First-principles data

Within PET-OMAD-S (machine-learned potential), the (10-10) surface of TiSiC2 (space group P63mc) (11.2 Å film) is found to have a γ_surf of 2.0 J/m^2.

In the lab, W (Im-3m) shows a mean surface energy of 2.8 J/m² (solid-vapor surface). a (001)-oriented beta-W surface (8.2-Å-thick slab) was studied in DFT (PBEsol), where its γ_surf equals 3.7 J/m^2.